Computed values

orthorhombic MgCdZn3Te5 in #44 by HSE06 hybrid DFT -> a-axis length 4.436 Å, b-axis length 4.440 Å, lattice parameter c 31.63 Å, D_calc 5.176 g/cm3, nearest-neighbor distance averaged over all atoms 2.711 Å, minimum distance between any two atoms 2.674 Å
monoclinic Mg6ZnAl in #12, point defect Ga_{Zn}, 1 out of 4 by SG4 -> substitution energy E_sub -0.25 eV
monoclinic Y2HfO5 in #15, point defect In_{Hf}, 1 out of 4 by DFT (PBEsol) -> total spin moment m_s of the cell 1 Bohr magnetons, maximum spin magnetic moment on a single atom 0.097 Bohr magnetons
PbBi2Po4 in R-3m, sheet, 1 layer by HSE06 hybrid DFT -> CBM effective mass 0.06 m_e
hexagonal LaZn3N3 in #194, point defect Ga_{Zn} (4-fold site), 1 out of 18 by DFT (PBEsol) -> substitution energy E_sub 0.16 eV
rhombohedral CuNO3 in #167, point defect Cd_{Cu}, 1 out of 8 by DFT-LDA (remark: doubtful: it includes the strain energy of another functional's geometry) -> substitution energy E_sub -0.37 eV
rhombohedral CdOsF6 in #148, neutral point defect V_{F}, supercell of 32 atoms by r²SCAN+rVV10 (remark: doubtful: differences from other cells or methods may come from unequal k-meshes, smearings or other settings) -> maximum spin magnetic moment on a single atom 1.780 Bohr magnetons
monoclinic K2Li2HfSe4 in #12, (010)-oriented surface, t_film = 6.0 Å by r2SCAN meta-GGA -> specific surface energy 0.57 J/m2
Ag2IrF6 in P-31m by r2SCAN meta-GGA -> average DOS within approximately ±0.4 eV of the Fermi level 0.486 states/eV per atom, spin polarisation near the Fermi level -73.09 %, maximum spin magnetic moment on a single atom 0.531 Bohr magnetons
rhombohedral Li6UO6 in #166, (10-11)-oriented surface, t_film = 10.3 Å by DFT (PBEsol) -> ionization energy 4.74 eV
CaPd4In2Sn in R-3m, Ge substituting for Sn, 25% Ge by HSEsol -> average DOS within approximately ±0.4 eV of the Fermi level 0.279 states/eV per atom
monoclinic ordered In0.125Al0.875N in #6, point defect Si_{N} (site 5 of 8), 1 out of 16 by AM05 -> calculated largest gap near E_F 0.602 eV, calculated electronic gap between occupied and empty levels 0.000 eV
orthorhombic Sn3O4 in #55, (100)-oriented surface, t_film = 18.2 Å by vdW-DF-C09 -> E_vac − E_CBM 4.38 eV
CaOBr, point defect Cl_{Br} in a sheet, 1 out of 8 by HISS (remark: doubtful) -> ionization energy 8.70 eV
monoclinic Rb4AuI2Cl in #10 by HSE06 hybrid DFT -> calculated largest gap near E_F 3.897 eV, calculated electronic gap between occupied and empty levels 3.897 eV
hexagonal YZrB4 in #191, (11-20)-oriented surface, t_film = 4.8 Å by HSE06 hybrid DFT (remark: doubtful: it includes the strain energy of another functional's geometry) -> specific surface energy 2.95 J/m2